{"formula": "SrCu4As2", "sg": "R-3m", "case": "(10-10) surface plane, 3.6 Å film", "xc": "r²SCAN", "density of states within about 0.2 eV of the Fermi level [states/eV per atom]": 0.315}
{"formula": "α-Ga2O3", "sg": "R-3c", "case": "(0001) surface, 4.5 Å film", "xc": "revPBE", "ionization potential [eV]": 6.01}